Compound	System	Theory	Remark	Quadrupole coupling C_Q of ⁷¹Ga [MHz]	Field-gradient asymmetry η
glassy InGaZnO₄	Ga atom (bonded to 4 O; 2.51 Å from the defect) at interstitial H (charge +1; as a hydroxyl; nearest metals Zn at 2.4 Å, Ga at 2.5 Å, In at 2.8 Å, In at 2.9 Å and Zn at 2.9 Å)	r2SCAN	such values missed their lab check; a learned potential made the glass; includes a lasting rearrangement of the glass; the sign means little, as η is near 1	-5.7	0.99